r2SCAN+rVV10 predicts that wz-Al0.75Sc0.25N with O impurities on 6.25% of anion lattice sites, compensated by vacancies on 2.08% of cation lattice sites ((0001) thin film under +3% biaxial strain, one quasirandom Al35Sc12N45O3 supercell) has a ū (cell-averaged internal parameter) of 0.4077.